Calculated properties

1. Au2Ca3Sr4 [C2/m], (010) face, 8.3 Å film: DFT-PBEsol density of states within about 0.2 eV of the Fermi level 0.933 states/eV per atom
2. Sc4Pd2AuIn [R-3m], (11-20) surface, 9.5 Å film: DFT-PBEsol density of states within about 0.2 eV of the Fermi level 0.820 states/eV per atom
3. Ga3NPSb [P3m1]: DFT-PBEsol density of states within about 0.2 eV of the Fermi level 0.178 states/eV per atom, shear modulus (Hill average) 32.13 GPa, Young's modulus (Hill average) 84.45 GPa, elastic constant C11 115.1 GPa, elastic constant C12 55.74 GPa, elastic constant C13 47.30 GPa
4. ZrSc3 [P4/mmm], (110) face, 9.0 Å film: vdW-DF2 density of states within about 0.2 eV of the Fermi level 2.005 states/eV per atom
5. InAu2 [I4/mcm]: DFT (r2SCAN) density of states within about 0.2 eV of the Fermi level 0.268 states/eV per atom
6. Pu2Ni2Sn [P4/mbm], (100) surface, 10.5 Å film: hybrid DFT (HSE06) (remark: not the ground state) density of states within about 0.2 eV of the Fermi level 0.394 states/eV per atom, spin polarisation near the Fermi level 26.25 %, largest spin moment on one atom 4.871 μB
7. InCuAu [I4mm], (110) face, 9.6 Å film: optB88-vdW (remark: doubtful) density of states within about 0.2 eV of the Fermi level 0.335 states/eV per atom
8. Ni3Co4 [P63/m], (0001) face, 7.9 Å film: hybrid DFT (HSE06) density of states within about 0.2 eV of the Fermi level 0.278 states/eV per atom, spin polarisation near the Fermi level -2.95 %, largest spin moment on one atom 2.123 μB
9. ZnMn2Zr3 [P4/mmm]: DFT (LDA) density of states within about 0.2 eV of the Fermi level 1.060 states/eV per atom
10. Pt4Rh4Ru [I4/mmm], (100) face, 16.3 Å film: rMS-RPBEl density of states within about 0.2 eV of the Fermi level 1.420 states/eV per atom
11. Cu2Sr3Ge3 [Cmcm], (110) face, 7.9 Å film: HSE12s density of states within about 0.2 eV of the Fermi level 0.643 states/eV per atom
12. TaHf2Se3Te3 [Cm], isolated sheet, 2 layers: HSE06+D3(BJ) density of states within about 0.2 eV of the Fermi level 0.292 states/eV per atom
13. Ni2PdCoFe2, slab model of the (100) surface, about 11 Å thick (on the ordered crystal's own axes), with Mn for the outermost Ni: DFT-PBEsol density of states within about 0.2 eV of the Fermi level 0.952 states/eV per atom, spin polarisation near the Fermi level -61.33 %, largest spin moment on one atom 3.738 μB
14. MnZr2Hf3 [Cmmm], (100) face, 9.7 Å film: DFT-PBEsol density of states within about 0.2 eV of the Fermi level 1.298 states/eV per atom
15. MoCo2Al [Fm-3m], (110) surface, 8.2 Å film: hybrid DFT (HSE06) density of states within about 0.2 eV of the Fermi level 0.450 states/eV per atom, spin polarisation near the Fermi level 7.33 %, largest spin moment on one atom 1.728 μB
16. Zn5Mn2, slab model of the (001) surface, about 10 Å thick ({11-23} on the underlying hexagonal axes), with Cr for the outermost Mn: DFT-PBEsol density of states within about 0.2 eV of the Fermi level 0.552 states/eV per atom, spin polarisation near the Fermi level -21.61 %, largest spin moment on one atom 3.803 μB